{"formula": "ordered Al0.5Ga0.5O", "sg": "Cc, monoclinic", "xc": "WC", "remark": "doubtful: it includes the strain energy of another functional's geometry", "energy of mixing from GaO and AlO in the Imm2 structure [meV/atom]": -48.40}